At the r2SCAN meta-GGA level, monoclinic Pt2ZnSi2 (110) in C2/m (film 16.5 angstroms in thickness) shows a work function of 4.93 eV.

According to r2SCAN+D3(BJ)-ATM, the (11-20) surface of KLuO2 in P63/mmc (8.4 Å film) has a valence band maximum below the vacuum level of 3.21 eV.

According to r2SCAN meta-GGA, tetragonal Ti6C2O (001) in P42/mnm (film 13.7 angstroms in thickness) has a density of states within about 0.2 eV of the Fermi energy of 0.697 states/eV per atom.

According to r2SCAN+rVV10, the (11-20) surface of NaN3 in R-3m (10.9 Å film) has a valence band maximum below the vacuum level of 5.47 eV.

At the SevenNet-l3i5 (machine-learned potential) level, tetragonal MnCo5Zn2 (100) in I4/mmm (film 4.0 angstroms in thickness) shows a surface energy per unit area of 1.30 J/m2.

According to r2SCAN+D3(BJ), Si substituting for P in Ag3PSe4 in Pmn21 (1 in 4) has a substitution energy E_sub of -0.85 eV.

At the r2SCAN meta-GGA level, Se substituting for P (site 1 of 3) in In6N2P3As in P3m1 (1 in 9) shows a lattice constant a of 3.997 Å, a unit-cell parameter c of 19.83 Å, an average distance from the dopant site to its 4 nearest neighbors of 2.696 Å and a volume change per atom of 1.299 %.

According to DFT-LDA, Si substituting for Ga in Mg2RhGa in P63/mmc (1 in 8) (remark: doubtful: it includes the strain energy of another functional's geometry) has a substitution energy E_sub of -0.41 eV.

According to r2SCAN+rVV10, Cd incorporated on the Si sublattice (Cd_Si) in ringwoodite (Mg2SiO4) (12.5% Cd substitution) has a calculated width of the largest electronic gap close to EF of 5.159 eV and a calculated E_gap (HOMO-LUMO) of 0.000 eV. Experiment gives undoped Mg2SiO4 (forsterite, Pnma) a band gap of 8.7 eV (300 K, normal-incidence specular reflectance).

At the GGA-PBEsol level, Ag3AuS2 in Ibam (remark: doubtful: it relaxed to a cell whose proportions differ from the given one's by over 8%) shows an E_form of -0.04 eV/atom.

At the HISS level, a sheet of TiSn4Se10 in C2/m (2 layers) shows a calculated smallest direct gap of 1.544 eV.

At the r2SCAN meta-GGA level, a neutral B vacancy (V_B) (next to 2 B and 8 Fe) in orthorhombic MnFe6CoB4 in Cmm2 (pure-element reservoirs, 36-atom supercell) shows a formation energy of 1.67 eV.